Simulation summary

Formula; Space group; Case; Method; Remark; Result
interstitial Mg atom in low-density a-SiO₂; -; charge +2, Fermi level at mid-gap, mean over cells' lowest sites; r²SCAN; "not checked against measurements; the glass is a bond-switching model"; "solution energy relative to bulk Mg 0.23 eV; solution energy with a gas-phase Mg atom as reference -1.48 eV"
reaction cyclo[C(CH2CH3)CH2CH2CH2CH2]* → cyclo[C(CH2CH3)CH2CH2CH2CH]* + H* on Ni/Si-terminated NiSi(010) (axes b < a < c); -; -; RPBE//rev-vdW-DF2; not checked against measurements; ΔE_rxn (species adsorbed separately) -0.40 eV
indium gallium zinc oxide (InGaZnO₄); P2/m; Si–Li defect pair (SiGa–LiZn), Ga and Zn ordered in rows, charge 0, C1 symmetry, local vibrational mode: the 3rd highest of 4, mostly of atoms other than the defect's Si; HSE06 at r2SCAN's lattice; its lab check passed, but had no case like this; vibrational frequency in the harmonic approximation 813 1/cm
gaseous (1,5-cyclooctadiene)dimethylplatinum (PtMe2(cod)); -; Pt atom (bonded to 6 C), isolated molecule; HSE06 ΔSCF on r2SCAN+rVV10 geometries; "its lab check passed, but lacked some of these elements; its calibration, in a metal, may not carry over; less sure for a transition metal in a compound"; binding energy Eb of the platinum 4f7/2 level with respect to the vacuum level on a scale anchored to one measured peak 78.09 eV
low quartz (silicon dioxide); -; interstitial As atom (Asᵢ); DD-RSH-CAM; "a lower state may be missing; the host's gap may be too wide; this method missed its lab check"; "acceptor ionization energy (0/−) 7.83 eV; E_CBM - E(0/−) 3.10 eV"
4H-carborundum; P6₃mc; C-site Ta (TaC), 4H polytype, quasi-cubic (k) C site, charge +1, Ta relaxed off the site; r²SCAN; -; off-center displacement of Ta 0.95 angstrom
H in a subsurface interstitial site of stepped Mo(321); -; 1.8 H atoms/nm², most stable site 2.15 to 4.3 Å deep; rev-vdW-DF2; this method missed its lab check on pure metals; "ΔE_abs for ½ H₂(g) → H(abs) (exothermic negative) 0.56 eV; energy with respect to surface-adsorbed H 1.31 eV"
α-Al2O3; R-3c; C on O's site, charge 0, spin 1, about C2 symmetry, nucleus: Al with 5 O at 1.86 to 1.99 Å and 1 C at 1.94 Å, 1.94 Å from the atom with the most spin, mean of 2 alike; DD-PBE0 on HSE06 geometries; -; "²⁷Al quadrupolar coupling constant -10.5 MHz; spin-up minus spin-down electron count in the atom's Voronoi cell 0.032 electrons"
the gas-phase reaction GeH3(OMe) → GeH2 + MeOH; -; -; CCSD(T)//PBE0-D3(BJ); not checked against measurements; single-step enthalpy barrier at 298 K 232.9 kJ/mol
gas-phase dissociative ionization e⁻ + HfCpH3 → HfCpH2 + H⁺ + 2 e⁻; -; -; r2SCAN-D4//ωB97X-D3(BJ); not checked against measurements; thermochemical threshold at 0 K 16.86 eV
thermal ALD of Rh on Rh(111) from Rh(CH2CHCHCH2)Cp, then O2, then NH3; -; doses: 10 Pa for 2 s then 100 Pa for 10 s then 100 Pa for 10 s, with 5 s purges; a mean-field microkinetic model on r2SCAN+rVV10//rev-vdW-DF2 (worse than guessing on published processes); "this model missed its lab check; the precursor already loosens a ligand as it lands; the model has no sink for the precursor's carbon, so any that stays limits growth; no sign that the precursor is stable; the slab's lower magnetic state isn't used"; high-temperature end of the ALD window for a scan from 50 to 400 °C 400 °C
zincblende Ge₀.₅Si₀.₅; F-43m; Ge-site Nb (NbGe); HSE06; "a charge may not be stable; unreliable, as a larger cell changes the relaxation energy greatly"; avg. phonon energy (e⁻ capture at q = 0) 28 meV